Computed values

| compound | space group | functional | remark | formation energy [eV/atom] | experiment |
|---|---|---|---|---|---|
| C40 TaSi2 | P6422 | RPA@r2SCAN | doubtful: it includes the strain energy of another functional's geometry | -0.4 | formation enthalpy = -27.9 kcal/mol, or -0.403 eV/atom (298 K) |
| TiRuCN | P-3m1 | HSE06 | doubtful: it includes the strain energy of another functional's geometry | -0.2 | - |
| molybdenum boride (Mo2B3) | Imm2 | SevenNet-l3i5 (machine-learned potential) | - | -0.4 | - |
| Mg2SbN | R-3m | PBEsol | - | -0.6 | - |
| K3ClBr2 | P-3m1 | WC | - | -1.9 | - |
| Hf3S2Se2Te2 | P3m1 | r2SCAN+D3(BJ) | - | -1.5 | - |
| Ag3Tl3Te5Se | Cm | HSE06 | - | -0.1 | - |
| Pd2GaAl2 | P-3m1 | optB88-vdW | - | -0.7 | - |
| lutetium sodium gallium sulfide (LuNa2GaS4) | I-4 | r2SCAN | - | -1.5 | - |
| ordered Ba0.5Sr0.5In0.75Ga0.25Al | I4mm | r2SCAN | - | -0.4 | - |
| Zr2N2Se | P-3m1 | PET-OMat-S (machine-learned potential) | - | -1.7 | - |
| Al2GaSbAs2 | P1 | HSE06 | - | -0.4 | - |